Calculated properties

| Crystal | Space group | Case | Functional | Density of states within about 0.2 eV of the Fermi energy [states/eV per atom] |
|---|---|---|---|---|
| CdSn2As2 | R-3m | - | PBE+D3 | 0.273 |
| WVSe₄ | - | nanosheet, +1% equibiaxial in-plane strain | LDA | 0.655 |